First-principles data

gas-phase dissociation Mo(NtBu)Cl → MoCl + NtBu / PBE0-D3(BJ)//ωB97X-D3(BJ) (remark: not checked against measurements) / bond dissociation energy at 0 K 4.49 eV